formula	symmetry	system	method	remark	result
Sr3AsClBr2	P4/mmm	-	PBEsol	-	shear modulus (Hill average) 20.80 GPa; Young's modulus (Hill average) 51.64 GPa; elastic constant C11 83.39 GPa; elastic constant C12 9.63 GPa; elastic constant C13 8.40 GPa
NiCoSi4	Pmmn	-	r2SCAN	-	density of states within about 0.4 eV of the Fermi level 0.177 states/eV per atom
C14H4Br10	P-1	at 2 gigapascals	r2SCAN+D3(BJ)	-	mean electron mass 0.64 electron masses
Ag5ScMg4	P4/mmm	-	PET-OMat-S (machine-learned potential)	-	energy of formation -0.26 eV per atom
Al2Se3S2	Cm	keeping the Ga2Se3S2 lattice	PBEsol	-	bulk modulus 25 GPa
Zn2CoSc3	P4/mmm	-	WC	-	net moment 0.06 μB per atom
YAuTe2	R-3m	-	PET-MAD-S 1.6 (machine-learned potential)	without LO-TO splitting	top optical phonon 151 cm⁻¹
FeZr2Si2	C2/m	-	HSE06	-	volume 15.8 Å³ per atom
NiVNb2	Ama2	-1.6% [010] uniaxial strain	HSE06	-	density of states within about 0.2 eV of the Fermi level 0.699 states/eV per atom; energy relative to the unstrained cell 2.274 meV/atom; uniaxial stress, positive in tension -3.068 GPa
C14 Cr2Ti	-	-	HISS	-	calculated band gap 0.00 eV
Heusler AlRu2Ti	-	-	MACE-MPA-0 (machine-learned potential)	-	energy of formation -0.78 eV per atom
HgNaN3O6	R3	-	MACE-MPA-0 (machine-learned potential)	-	volume 16.3 Å³ per atom